- the gas-phase dissociative electron attachment e⁻ + NEt3 → NEt2⁻ + C2H5, parent molecule: triethylamine: r2SCAN-D4//ωB97X-D3(BJ) (remark: not checked against measurements) thermochemical threshold at 0 K 2.10 eV
- gas-phase dissociative ionization e⁻ + MoCl4(NCMe)2 → MoCl4(NCMe)⁺ + MeCN + 2 e⁻, NCMe: acetonitrile: r2SCAN-D4//ωB97X-D3(BJ) (remark: not checked against measurements) thermochemical threshold at 0 K 8.42 eV
- gas-phase ion-pair formation e⁻ + Ti(C5Me5)(OMe) → Ti(OMe)⁺ + C5Me5⁻ + e⁻: PBE0-D3(BJ)//ωB97X-D3(BJ) (remark: not checked against measurements) thermochemical threshold at 0 K 9.17 eV
- gas-phase dissociative ionization e⁻ + GeH2(NMe2) → GeH2 + NMe2⁺ + 2 e⁻: B2GP-PLYP-D3(BJ)//ωB97X-D3(BJ) (remark: not checked against measurements; a ground state's spin is unsure; the ion is taken intact, though it has a lower isomer) thermochemical threshold at 0 K 11.00 eV